amorphous SiO2 surface with an OH density of 4.1 nm⁻², reaction O-[C4H12NSi]* + MoOCl4 → O-MoCl4(O[C4H12NSi])* at a full inhibitor layer of bis(dimethylamino)dimethylsilane (bound by SiMe2(NMe2)2 + H* → SiC4H12N* + C2H7N; 2.1 per nm²), less one molecule per cell,, 1.45 nm² supercell, gas pressure 10 Pa by transition-state theory on rev-vdW-DF2//r2SCAN+rVV10 (remark: not checked against measurements; one patch of a glass that a learned potential made; the adsorbed precursor is ionized, so this holds only at about one per cell; the reference layer relaxed to a lower form; the slab has a lower form; with estimated vibrations) → base-10 logarithm of the unimolecular rate constant from the adsorbed state in s⁻¹ at 400 °C -3.3
amorphous Al2O3 surface with an OH density of 7.2 nm⁻², reaction [C5H7O2]* + AlMe2(OiPr) → Me* + [C5H7O2]AlMe(OiPr)* (AlMe2(OiPr) = isopropoxodimethylaluminium) at a full inhibitor layer of acetylacetone (enol) (bound by Hacac + OH* → C5H7O2* + H2O; 3.6 per nm²), less one molecule per cell,, 1.11 nm² supercell, gas pressure 10 Pa by transition-state theory on ωB97M-V//r2SCAN+rVV10 (remark: not checked against measurements; a higher saddle may lie on the way; one patch of a glass that a learned potential made; the slab has a lower form; with estimated vibrations) → base-10 logarithm of the unimolecular rate constant from the adsorbed state in s⁻¹ at 250 °C -0.1
clean Ru(0001), reaction Ta(NMe2)5 → C10H29N5Ta* + H* (by C-H scission; Ta(NMe2)5 = pentakis(dimethylamido)tantalum) at a full inhibitor layer of acetylacetone (enol) (bound by Hacac → C5H7O2* + ½ H2; 2.5 per nm²), 1.57 nm² supercell, gas pressure 10 Pa by transition-state theory on optB88-vdW//r2SCAN+rVV10 (remark: not checked against measurements; with estimated vibrations) → base-10 logarithm of the unimolecular rate constant from the adsorbed state in s⁻¹ at 250 °C -1.2
clean Cu(111), reaction Hf(OtBu)4 → Hf(OtBu)3* + OtBu* (Hf(OtBu)4 = tetrakis(tert-butoxo)hafnium) at a full inhibitor layer of butylphosphonic acid (bound by BuPO3H2 → PC4H10O3* + ½ H2; 5.4 per nm²), less one molecule per cell,, 1.48 nm² supercell, gas pressure 10 Pa by transition-state theory on optB88-vdW//r2SCAN+rVV10 (remark: not checked against measurements; a surface atom is drawn up, over an unknown barrier; from a constrained structure, not a true saddle; the inhibitors move aside, over an unknown barrier; the reference layer relaxed to a lower form; with estimated vibrations) → base-10 logarithm of the unimolecular rate constant from the adsorbed state in s⁻¹ at 250 °C -18.5
clean TiN (100) facet, reaction [C5H4N]* + Mo(NtBu)2(NMe2)2 → NMe2* + [C5H4N]Mo(NtBu)2(NMe2)* (Mo(NtBu)2(NMe2)2 = bis(tert-butylimido)bis(dimethylamido)molybdenum) at a full inhibitor layer of pyridine (bound by pyridine → C5H4N* + ½ H2; 4.5 per nm²), 1.78 nm² supercell, gas pressure 10 Pa by transition-state theory on rev-vdW-DF2//r2SCAN+rVV10 (remark: not checked against measurements; from a constrained structure, not a true saddle; with estimated vibrations) → base-10 logarithm of the unimolecular rate constant from the adsorbed state in s⁻¹ at 250 °C -43.2
non-crystalline Si3N4 with 4.3 surface NH2 and 4.3 surface NH per square nanometer, reaction [C2H3O2]* + Hf(NMe2)4 → NMe2* + [C2H3O2]Hf(NMe2)3 (Hf(NMe2)4 = tetrakis(dimethylamido)hafnium) at a full inhibitor layer of acetic acid (bound by AcOH + NH2* → C2H3O2* + NH3; 4.3 per nm²), less one molecule per cell,, 1.16 nm² supercell, gas pressure 10 Pa by transition-state theory on HSE06-D3(BJ)//r2SCAN+rVV10 (remark: not checked against measurements; from a constrained structure, not a true saddle; its edge-sharing tetrahedra may be unusually reactive; one patch of a glass that a learned potential made; the slab has a lower form; with estimated vibrations) → base-10 logarithm of the unimolecular rate constant from the adsorbed state in s⁻¹ at 250 °C -2.1
clean Mo(110), reaction Mo(CO)6 → Mo(CO)5* + CO* at a full inhibitor layer of 1-octanethiol (bound by OctSH → C8H17S* + ½ H2; 5.9 per nm²), less one molecule per cell,, 1.54 nm² supercell, gas pressure 10 Pa by transition-state theory on rev-vdW-DF2//r2SCAN+rVV10 (remark: not checked against measurements; from a constrained structure, not a true saddle; the reference layer relaxed to a lower form; the top may be a constrained point on the way into the layer; with estimated vibrations) → base-10 logarithm of the unimolecular rate constant from the adsorbed state in s⁻¹ at 250 °C -28.7
Ge(100)-(2×1) with two H per dimer, one on each dimer atom, reaction Ge-H* + SiH3Cl → Ge-SiH3* + HCl, 1.28 nm² supercell, gas pressure 10 Pa by transition-state theory on optB88-vdW//r2SCAN+rVV10 (remark: r2SCAN+rVV10 missed its lab check on sticking probabilities; with estimated vibrations) → base-10 logarithm of the unimolecular rate constant from the adsorbed state in s⁻¹ at 250 °C -1.7